- monoclinic HfO2 (space group P21/c), interstitial C, charge +3, spin 1/2, about C1 symmetry, nucleus: O with 1 C at 1.35 Å and 3 Hf at 2.23 to 2.41 Å, 1.35 Å from the atom with the most spin: PBEsol on HSE06 geometries (remark: this charge is never the stable one) ¹⁷O hyperfine coupling (Axx + Ayy + Azz)/3 -19.1 MHz, A_dip(¹⁷O) (A∥ = A_iso + 2A_dip) -15.8 MHz, e²qQ/h for ¹⁷O -7.20 MHz, ∫(ρ↑ − ρ↓) dV over the atom's Voronoi cell 0.094 electrons
- α-quartz SiO₂, complex of a phosphorus-on-silicon substitution and hydrogen at an interstitial site (P_Si–Hᵢ), charge -1, spin 1/2, about C1 symmetry, nucleus: O with 1 Si at 1.59 Å and 1 P at 1.72 Å, 1.72 Å from the atom with the most spin: PBEsol on HSE06 geometries (remark: this charge is never the stable one) ¹⁷O hyperfine coupling (Axx + Ayy + Azz)/3 -70.5 MHz, A_dip(¹⁷O) (A∥ = A_iso + 2A_dip) -9.25 MHz, e²qQ/h for ¹⁷O -5.45 MHz, ∫(ρ↑ − ρ↓) dV over the atom's Voronoi cell 0.070 electrons